When the reaction benzotriazole → C6H4N3* + H* (by N-H scission, opening one of the surface's Si-O bonds) on methylated a-SiO<sub>2</sub> representing SiOCH, with surface densities of 2.8 nm⁻² for Si-CH<sub>3</sub> and 1.4 nm⁻² for OH (surface cell area 1.45 nm², p = 10 Pa) is calculated with transition-state theory on ωB97M-V//r²SCAN+rVV10 (remark: r2SCAN+rVV10 missed its lab check on sticking probabilities; one patch of a glass that a learned potential made; the slab may have a lower form; with estimated vibrations), the log10(k/s⁻¹) from the adsorbed state at 250 °C is -6.9.

When the reaction O-H* + HfCp(NMe2)3 → O-Hf(C5H5)(NMe2)2* + HNMe2 (HfCp(NMe2)3 = (cyclopentadienyl)tris(dimethylamido)hafnium) at a full inhibitor layer of butyl(dimethylamino)dimethylsilane (bound by SiMe2(nBu)(NMe2) + H* → SiC6H15* + C2H7N; 2.5 per nm²) on amorphous HfO2 with 6.7 OH per nm² (1.19 nm² cell, gas at 10 Pa) is calculated with transition-state theory on optB88-vdW//r²SCAN+rVV10 (remark: not checked against measurements; from a constrained structure, not a true saddle; one patch of a glass that a learned potential made; with estimated vibrations), the log10(k/s⁻¹) from the adsorbed state at 250 °C is -53.5.

We ran transition-state theory on rev-vdW-DF2//r²SCAN+rVV10 on the reaction SiH3(NiPr2) → SiH3* + NiPr2* (SiH3(NiPr2) = (diisopropylamino)silane) at a full inhibitor layer of butanethiol (bound by BuSH → C4H9S* + ½ H2; 5.7 per nm²), less one molecule per cell, on bare Ru(0001) slab (surface cell area 1.57 nm², p = 10 Pa) (remark: not checked against measurements; from a constrained structure, not a true saddle; the inhibitors move aside, over an unknown barrier; with estimated vibrations) and found that its log10(k/s⁻¹) from the adsorbed state at 250 °C is -13.5.

We ran transition-state theory on optB88-vdW//r²SCAN+rVV10 on the reaction Mo(CO)6 → MoC6O6(NH2)* (in which the surface's Si-N bond parts, with what it took from the surface in brackets) at a full inhibitor layer of acetylacetone (enol) (bound by Hacac + NH2* → C5H7O2* + NH3; 3.4 per nm²) on amorphous Si<sub>3</sub>N<sub>4</sub> with 4.3 NH<sub>2</sub> and 4.3 NH per 100 Å² of surface (surface cell area 1.16 nm², p = 10 Pa) (remark: not checked against measurements; from a constrained structure, not a true saddle; its edge-sharing tetrahedra may be unusually reactive; one patch of a glass that a learned potential made; the slab has a lower form; with estimated vibrations) and found that its log10(k/s⁻¹) from the adsorbed state at 250 °C is -30.5.

We ran transition-state theory on rev-vdW-DF2//r²SCAN+rVV10 on the reaction O-[C3H9Si]* + GaCl3 → O-GaCl2* + [C3H9Si]Cl at a full inhibitor layer of (dimethylamino)trimethylsilane (bound by SiMe3(NMe2) + H* → SiC3H9* + C2H7N; 2.7 per nm²), less one molecule per cell, on amorphous Al2O3 with 7.2 OH per nm² (1.11 nm² cell, gas at 10 Pa) (remark: not checked against measurements; one patch of a glass that a learned potential made; the slab has a lower form; with estimated vibrations) and found that its log10(k/s⁻¹) from the adsorbed state at 250 °C is -5.7.

When the reaction [CH3O3S]* + HfCl4 → Cl* + [CH3O3S]HfCl3* at a full inhibitor layer of methanesulfonic acid (bound by MeSO3H → CH3SO3* + ½ H2; 6.1 per nm²), less one molecule per cell, on bare W(110) slab (surface cell area 1.48 nm², p = 10 Pa) is calculated with transition-state theory on rev-vdW-DF2//r²SCAN+rVV10 (remark: not checked against measurements; an unconfirmed saddle; with estimated vibrations), the log10(k/s⁻¹) from the adsorbed state at 250 °C is 5.0.